Task: estimate the HSE06+D3(BJ) result for a neutral H interstitial in RbO8 [P4/mmm] (36-atom cell).
Answer: DOS within ~0.4 eV of EF 0.355 states/eV per atom

Task: estimate the GGA-PBEsol result for a PtCuAl₄(001) slab [C2/m, no. 12] (21.1-Å-thick slab).
Answer: surface formation energy 1.91 J m-2

Task: estimate the r²SCAN result for Ge substituting for As in Sr5Si2As [Fmmm] (1 in 4).
Answer: DOS within ~0.4 eV of EF 0.331 states/eV per atom

Task: estimate the DSH result for Zn₆S₅Se [C222, no. 21].
Answer: computed largest gap near EF 3.755 eV and computed energy gap between occupied and unoccupied states 3.755 eV

Q: What does GGA-PBEsol give for Mn₃Co [I4/mmm, no. 139] (remark: doubtful)?
A: The length of lattice vector a is 3.471 angstrom and the cell length c is 13.87 angstrom.

Q: What does HISS+SOC give for an Y₂ScGaN₄(010) slab [C2/m, no. 12] (6.5-Å-thick slab)?
A: The ionization potential (IP) is 3.97 eV.

Q: What does MS0 give for the (11-20) surface of RbNbCl6 [R-3] (14.1 Å film) (remark: doubtful: it includes the strain energy of another functional's geometry)?
A: The surface formation energy is 0.04 J m-2.

Q: What does r²SCAN give for CuAsO2 [C2] (remark: doubtful: two programs disagree under PBEsol)?
A: The hole eff. mass (directional harmonic avg.) is 1.046 m₀.